First-principles data

compound  symmetry  case  method  remark  isotropic ²⁷Al hyperfine coupling a [MHz]  axial ²⁷Al hyperfine coupling b (A∥ = a + 2b) [MHz]
wurtzite AlN  P63mc  Hf on Al's site next to a vacancy of N, charge -1, spin 1/2, about C1 symmetry, nucleus: Al with 3 N at 1.92 to 1.95 Å, 2.76 Å from the atom with the most spin  r²SCAN on HSE06 geometries  the isotropic part lacks core polarization  -54.5  3.20
α-Al2O3  -  nearest-neighbor C_O–C_Al pair, charge 0, spin 1/2, about C1 symmetry, nucleus: Al with 5 O at 1.84 to 2.00 Å and 1 C at 2.06 Å, 2.06 Å from the atom with the most spin  r²SCAN on HSE06 geometries  the isotropic part lacks core polarization  51.8  8.24